DD-RSH-CAM with spin-orbit coupling gives β-tellurium(VI) oxide a calculated energy by which the lowest direct gap exceeds the band gap with the DD-RSH-CAM functional of 0.02 eV.

DD-RSH-CAM with spin-orbit coupling predicts that Te2SeO7 in Pmn21 has a calculated energy by which the lowest direct gap exceeds the band gap with the DD-RSH-CAM functional of 0.15 eV.